beta-tungsten monoboride(100) surface, 9.5 Å thick layer | r2SCAN+rVV10 | surface energy 4.20 J/m2
rhombohedral Ga4Al4PAs7 (No. 146), tin-on-aluminum substitution (site 2 of 2), 1 out of 8 | r2SCAN+D3(BJ) | net spin moment of the cell 0.926 μB | largest spin moment on one atom 0.090 μB
In2Al3BAs6 (Cm), Ge substituting for In (site 2 of 2), 1 in 6 | r²SCAN | substitution energy 1.14 eV
trigonal Al3B5P5As3 (No. 156) | HSE06 | theoretical widest gap near the Fermi level 0.331 eV | theoretical gap between filled and empty levels 0.331 eV
Nb3N (Pnma) | BEEF-vdW | density of states within about 0.4 eV of the Fermi level 0.541 states/eV per atom
D0c Pt3Al, chromium-on-aluminum substitution, 1 out of 8 | PBEsol | density of states within about 0.4 eV of the Fermi level 0.668 states/eV per atom | spin polarisation near the Fermi level 19.26 % | largest spin moment on one atom 2.361 μB
RbNa4I5 (C2/m), (010) surface, 4.6 Å film | PBEsol | surface energy 0.16 J/m2
orthorhombic BiCoO3 (bismuth cobaltate) (No. 62), (001) surface plane, 10.6 Å thick layer | r2SCAN+rVV10 (remark: doubtful: the cell isn't fully relaxed) | ionization energy 4.44 eV
Tl3BO3 (P63/m), Ga substituting for B, 1 in 4 | mBEEF (remark: doubtful: it includes the strain energy of another functional's geometry) | substitution energy 2.63 eV
YAP (yttrium monoaluminate), boron-on-aluminum substitution, 1 out of 8 | BEEF-vdW (remark: doubtful: it includes the strain energy of another functional's geometry) | substitution energy 3.40 eV
tetragonal ScPt2Ag (No. 139), copper-on-silver substitution, 1 out of 8 | SG4 | substitution energy -0.19 eV
tetragonal ZrPd5Zn4(110) surface (No. 123), 8.5 Å thick layer | HSE06 (remark: doubtful) | density of states within about 0.2 eV of the Fermi level 0.390 states/eV per atom
tetragonal Ca2Pt3NiSi4 (No. 115) | MS0 | density of states within about 0.4 eV of the Fermi level 0.453 states/eV per atom
orthorhombic BaCaCdAsBi(100) surface (No. 36), 4.6 Å thick layer | r²SCAN | mean distance to the nearest neighbour 2.807 Å | distance between the film's outermost nuclei 6.570 Å | shortest distance between two atoms 2.597 Å
tetragonal HgZnSe2 (No. 122) | Stillinger-Weber (force field) | bulk modulus 58 GPa
orthorhombic Mg2Zn5O7 (No. 71) | SevenNet-l3i5 (machine-learned potential) | shear modulus (Hill average) 66.96 GPa | Young's modulus (Hill average) 177.1 GPa | Poisson's ratio (Hill average) 0.322
cubic Sc3Sn (No. 221) | r²SCAN | lattice constant a 4.514 Å | density 4.579 g/cm³ | mean distance to the nearest neighbour 3.192 Å | mean distance from Sc to its 12 nearest neighbours 3.192 Å
A15 Nb3Si, bismuth-on-silicon substitution, doped with 25% bismuth | rVV10 | density of states within about 0.4 eV of the Fermi level 1.038 states/eV per atom
trigonal PdPtGe (No. 156) | PBEsol | volume 15.7 Å³/atom
tetragonal RuPt4 (No. 87), neutral platinum vacancy, Pt-rich limit, 30-atom supercell | HSE06 (remark: doubtful: it includes the strain energy of another functional's geometry) | formation energy 1.28 eV
orthorhombic ScAlGe(010) surface (No. 63), 9.8 Å thick layer | HSE06 | density of states within about 0.2 eV of the Fermi level 0.233 states/eV per atom
orthorhombic SrFe2ZrO6 (No. 31) | CHGNet 0.3.0 (machine-learned potential) (remark: not the ground state) | volume 11.9 Å³/atom
monoclinic BaSrCa2Au4In4 (No. 12) | r²SCAN | mean distance from Sr to its 14 nearest neighbours 3.664 Å | mean distance from Ba to its 14 nearest neighbours 3.696 Å
orthorhombic Li5AgCu (No. 44) | vdW-DF-C09 | volume 15.3 Å³/atom
rhombohedral MgPSe3 (No. 148) | rVV10 (remark: doubtful: differences from other cells or methods may come from unequal k-meshes, smearings or other settings) | hole mass (harmonic mean over directions) 0.913 m_e
orthorhombic LaGaSe2 (No. 26), neutral lanthanum vacancy, 32-atom supercell, elemental reference states | vdW-DF-cx (remark: doubtful: it includes the strain energy of another functional's geometry) | formation energy 6.06 eV
monoclinic Mg2AlIn3Te8 (No. 5) | PET-OMAD-S (machine-learned potential) | bulk modulus 24 GPa
tetragonal LuGe2TaO8 (No. 82) | HSE06 | theoretical widest gap near the Fermi level 5.179 eV | theoretical gap between filled and empty levels 5.179 eV
tetragonal Zn2SeTe(110) surface (No. 122), 10.4 Å thick layer | N12-SX | ionization energy 5.78 eV
orthorhombic LaAl (No. 63), cadmium-on-aluminum substitution (10-fold site), 1 out of 16 | rev-vdW-DF2 | density of states within about 0.4 eV of the Fermi level 0.757 states/eV per atom
TaPt2Si3, (010) film, about 9 Å thick (on the ordered crystal's own axes), with V for the outermost Ta | PBEsol | work function 4.21 eV
FePdP (P4/nmm), (100) surface, 5.4 Å film | PBEsol | surface energy 1.92 J/m2